PET-OMat, on slabs that it relaxed and DFT didn't run on Ga3Ni2 (P-3m1) finished: weighted surface energy of the Wulff shape (slabs relaxed by MLIP only) = 1.23 J m-2, surface area contribution of the main facet family to the equilibrium morphology (slabs optimised with an ML potential alone) = 37 %, equilibrium morphology flatness (slabs optimized with a machine-learning force field alone) = 1, Wulff shape elongation (slabs relaxed with an MLIP only) = 1.12, sphericity of the equilibrium crystal shape (MLIP-only slab relaxation) = 0.94